Zn2AsBr [R3m]
functional: PBE+D3(BJ)
lattice constant a: 4.124 Å
lattice constant c: 20.31 Å
density: 4.755 g/cm³
mean distance to the nearest neighbour: 2.440 Å
mean spacing of the layers: 6.771 Å

W [Im-3m], Nb substituting for W, 3.12% Nb
functional: r²SCAN
lattice constant a: 3.172 Å
mean distance from the doped site to its 8 nearest neighbours: 2.762 Å
change in volume per atom: 0.305 %

wurtzite aluminum phosphide, Sn_Al center, 25% Sn
functional: GGA-PBEsol
lattice constant a: 3.901 Å
lattice constant c: 6.712 Å
mean distance from the doped site to its 4 nearest neighbours: 2.616 Å
change in volume per atom: 7.736 %

4H-cadmium iodide [P63mc]
functional: PBE+D3(BJ)
lattice constant a: 4.241 Å
lattice constant c: 13.64 Å
density: 5.726 g/cm³
mean distance to the nearest neighbour: 2.997 Å
mean spacing of the layers: 6.820 Å
measured: a = 4.24, c = 13.67 Å (Cd(OH)Cl type (C27)), density = 5.67 g/cm³